a substrate-free ZrO₂ film with a thickness of 2 cation layers, cut parallel to the (010) plane of the polar Pca21 crystal (polar axis c, bare) was studied in PBEsol on r²SCAN+rVV10 geometries (remark: not checked against measurements), where its energy of the crystal that it was cut from relative to the bulk monoclinic (P21/c) phase equals 52.3 meV per cation. a free-standing (110) slab of tetragonal (P42/nmc) Hf₀.₅Zr₀.₅O₂ with 6 cation layers (indexed on a 3.6 × 3.6 × 5.2 Å cell, Hf and Zr in alternate planes, bare) was studied in LDA on r²SCAN+rVV10 geometries (remark: not checked against measurements), where its energy of the crystal that it was cut from relative to the bulk monoclinic (P21/c) phase equals 84.7 meV per cation. a free-standing (011) film of 8 cation layers cut from polar orthorhombic (Pca21) HfO2 (polar axis c, with 3 × (O replaced by NH) on each face per 37 Å² cell) was studied in r²SCAN on r²SCAN+rVV10 geometries (remark: not checked against measurements), where its energy of the crystal that it was cut from relative to the bulk monoclinic (P21/c) phase equals 61.7 meV per cation.